Calculated properties

crystal; symmetry; functional; result
Ra2LaPaO6; Fm-3m; r²SCAN; "n(Pa 5f) per atom summed over filled states 1.6; DOS-weighted average of E − E_VBM over occupied Pa 5f states -1.52 eV; n(O 2p) per atom summed over filled states 4.9; DOS-weighted average of E − E_VBM over occupied O 2p states -1.69 eV"
Ca4PtAg3; #6; r²SCAN; "n(Pt 5d) per atom summed over filled states 9.5; mean energy of the filled platinum 5d states measured from the Fermi level -2.78 eV; n(Ag 4d) per atom summed over filled states 9.9; mean energy of the filled silver 4d states measured from the Fermi level -5.20 eV"
Cr3SnS8; #166; r²SCAN; "n(Cr 3d) per atom summed over filled states 4.7; mean energy of the filled chromium 3d states measured from the Fermi level -2.16 eV; n(Sn 5s) per atom summed over filled states 1.2; mean energy of the filled tin 5s states measured from the Fermi level -7.94 eV; n(Sn 5p) per atom summed over filled states 2.0; n(S 3p) per atom summed over filled states 4.5"
BiXeF7; P21/c; r2SCAN+rVV10; "n(Bi 6s) per atom summed over filled states 0.9; DOS-weighted average of E − E_VBM over occupied Bi 6s states -8.35 eV; n(Bi 6p) per atom summed over filled states 0.8; DOS-weighted average of E − E_VBM over occupied Bi 6p states -3.69 eV; n(Xe 5p) per atom summed over filled states 4.6; DOS-weighted average of E − E_VBM over occupied Xe 5p states -1.74 eV"
Pd8InTe2; #12; r²SCAN; "n(Pd 4d) per atom summed over filled states 9.3; mean energy of the filled palladium 4d states measured from the Fermi level -2.74 eV; n(In 5s) per atom summed over filled states 1.1; mean energy of the filled indium 5s states measured from the Fermi level -6.34 eV; n(In 5p) per atom summed over filled states 2.0; mean energy of the filled indium 5p states measured from the Fermi level -3.61 eV"
ordered MgTa0.5Nb1.5N3; #12; r²SCAN; "n(Ta 5d) per atom summed over filled states 3.0; mean energy of the filled tantalum 5d states measured from the Fermi level -5.37 eV; n(Nb 4d) per atom summed over filled states 3.5; mean energy of the filled niobium 4d states measured from the Fermi level -4.19 eV; n(N 2p) per atom summed over filled states 4.3; mean energy of the filled nitrogen 2p states measured from the Fermi level -5.34 eV"
Ti3InO; #74; r²SCAN; "n(Ti 3d) per atom summed over filled states 2.8; mean energy of the filled titanium 3d states measured from the Fermi level -1.80 eV; n(In 5s) per atom summed over filled states 1.2; mean energy of the filled indium 5s states measured from the Fermi level -6.41 eV; n(In 5p) per atom summed over filled states 2.6; mean energy of the filled indium 5p states measured from the Fermi level -2.73 eV"
CeCu2NpO2S2; #99; r²SCAN; "n(Ce 5d) per atom summed over filled states 1.3; DOS-weighted average of E − E_VBM over occupied Ce 5d states -5.41 eV; n(Ce 4f) per atom summed over filled states 1.2; DOS-weighted average of E − E_VBM over occupied Ce 4f states -0.59 eV; n(Cu 3d) per atom summed over filled states 9.8; DOS-weighted average of E − E_VBM over occupied Cu 3d states -3.44 eV"
MoFeSb; F-43m; r²SCAN; "n(Sb 5p) per atom summed over filled states 3.5; mean energy of the filled antimony 5p states measured from the Fermi level -4.87 eV"
Sc3Ti2Zn3; #71; r²SCAN; "n(Sc 3d) per atom summed over filled states 2.1; mean energy of the filled scandium 3d states measured from the Fermi level -1.50 eV; n(Ti 3d) per atom summed over filled states 3.0; mean energy of the filled titanium 3d states measured from the Fermi level -1.14 eV; n(Zn 3d) per atom summed over filled states 9.9; mean energy of the filled zinc 3d states measured from the Fermi level -7.28 eV"
Y3RhIr2Zn2In; #38; r²SCAN; "n(Y 4d) per atom summed over filled states 2.1; mean energy of the filled yttrium 4d states measured from the Fermi level -2.71 eV; n(Rh 4d) per atom summed over filled states 8.7; mean energy of the filled rhodium 4d states measured from the Fermi level -2.28 eV; n(Ir 5d) per atom summed over filled states 8.3; mean energy of the filled iridium 5d states measured from the Fermi level -2.44 eV"
Pd3Pt2In2; #12; r²SCAN; "n(In 5p) per atom summed over filled states 2.0; mean energy of the filled indium 5p states measured from the Fermi level -4.05 eV"